{"formula": "Pb3SeO6", "sg": "R-3", "xc": "SevenNet-l3i5 (machine-learned potential)", "ΔE_f [eV/atom]": -0.9}
{"formula": "Cu2CdCl4", "sg": "I-42m", "xc": "PBEsol", "ΔE_f [eV/atom]": -0.7}
{"formula": "La12Zn3Al", "sg": "P4/mmm, #123", "xc": "PBEsol", "ΔE_f [eV/atom]": -0.1}
{"formula": "NbCu", "sg": "P4/nmm, #129", "xc": "LDA", "remark": "doubtful: it includes the strain energy of another functional's geometry", "ΔE_f [eV/atom]": 0.2}
{"formula": "Pb3Hg2Te5", "sg": "R-3m", "xc": "PBEsol", "ΔE_f [eV/atom]": -0.2}
{"formula": "Sc3BiSeO5", "sg": "P21/m", "xc": "PBEsol", "ΔE_f [eV/atom]": -2.7}
{"formula": "AuGaSe2", "sg": "P42/m, #84", "xc": "LDA", "remark": "doubtful: it relaxed to a cell whose proportions differ from the given one's by over 8%", "ΔE_f [eV/atom]": -0.3}
{"formula": "Cr2SbTe6", "sg": "P-31m, #162", "xc": "SCAN+rVV10", "remark": "doubtful: it includes the strain energy of another functional's geometry", "ΔE_f [eV/atom]": -0.2}